Calculated properties

Al4GaInY2 (space group P4/mmm, No. 123) | LDA (remark: doubtful: it includes the strain energy of another functional's geometry) | alloy formation enthalpy from the P4/mmm parent compounds YGaAl2 and YInAl2 2.637 meV/atom